ordered FeSi1.75Ge0.25 [Imm2, #44] | RPA@r²SCAN | ΔH_mix relative to FeGe2 (P42/mnm) and FeSi2 (P42/mnm): 11.69 meV/atom